Simulation summary

formula & symmetry & system & method & remark & result \\
\hline
m-hafnium oxide & - & In at the Hf position neighboring an O vacancy (In$_\text{Hf}$–V$_\text{O}$), charge +2, spin 1/2, on the O site with 3 Hf at a mean 2.08 Å, about C1 symmetry & PBEsol on HSE06 geometries & - & net spin on all the Hf atoms -0.03 electrons; net spin on all the In atoms 0.00 electrons; net spin on all the O atoms 1.03 electrons \\
HZO (HfZrO$_4$) & Pc & O self-interstitial neighboring an O self-interstitial (O$_\text{i}$–O$_\text{i}$), polar orthorhombic phase, Hf and Zr in alternate (001) planes, charge -1, spin 1/2, about C1 symmetry & r²SCAN on HSE06 geometries & this charge is never the stable one & net spin on all the Hf atoms 0.01 electrons; net spin on all the O atoms 1.01 electrons; net spin on all the Zr atoms -0.02 electrons \\
hafnium silicate (HfSiO$_4$) & I4$_1$/amd & N at the O position (N$_\text{O}$), charge +3, spin 1, about C1 symmetry & HSE06 & this charge is never the stable one; a lower, rearranged state exists & net spin on all the Hf atoms 0.02 electrons; net spin on all the N atoms 1.50 electrons; net spin on all the O atoms 0.46 electrons; net spin on all the Si atoms 0.02 electrons \\